CHGNet 0.3.0 (machine-learned potential) gives the (10-10) surface of hcp Ni (P63/mmc) (4.3 Å film) an E_surf of 1.91 J m-2. As measured, Ni (Fm-3m) has a mean surface energy of 2.3 J/m².
r²SCAN gives the (110) surface of rutile TiO2 (P42/mnm) (13.0 Å film) an E_surf of 0.61 J m-2. Experimentally, TiO2 (rutile, P42/mnm) has a mean surface energy of 2.2 J/m² (anhydrous surface).
DFT-LDA gives the (112̄0) surface plane of w-boron nitride (P6₃mc) (t_film = 12.8 Å) (remark: doubtful: it includes the strain energy of another functional's geometry) an E_surf of 2.75 J m-2.
DFT-LDA predicts that the (10-10) surface of K2ClBr (R-3m) (5.1 Å film) has an E_surf of 0.29 J m-2.
GGA-PBEsol gives the (100) surface of MnFeGe4 (I422) (11.7 Å film) an E_surf of 1.71 J m-2.
GGA-PBEsol predicts that the (001) surface plane of bcc iron (t_film = 9.9 Å) (remark: doubtful: it includes the strain energy of another functional's geometry) has an E_surf of 3.00 J m-2. In experiments on Fe (α (bcc), Im-3m), the mean surface energy is 2.2 J/m².
MACE-MPA-0 (machine-learned potential) predicts that the (110) surface of ZnO (F-43m) (9.7 Å film) has an E_surf of 0.94 J m-2.
GGA-PBE predicts that the (001) surface plane of PtNi₂ (Immm) (t_film = 3.9 Å) (remark: doubtful: it includes the strain energy of another functional's geometry) has an E_surf of 2.42 J m-2.
GGA-PBEsol gives the (100) surface plane of FeB-type hafnium monosilicide (Pnma) (t_film = 6.8 Å) an E_surf of 2.67 J m-2.
GGA-PBEsol predicts that the (010) surface of HfMoAs4 (Cm) (8.4 Å film) has an E_surf of 1.66 J m-2.
rigid-ion Morse (force field) predicts that the (100) surface plane of magnesium oxide (P4₂/mnm) (t_film = 13.9 Å) has an E_surf of 0.93 J m-2. Experiment gives MgO (Fm-3m) a surface energy of 1.15 J/m² (single crystal, (100) face, 298 K, in air, cleavage).
GGA-PBE gives the (010) surface plane of CoCuSi₂ (Pmc2₁) (t_film = 11.5 Å) an E_surf of 1.58 J m-2.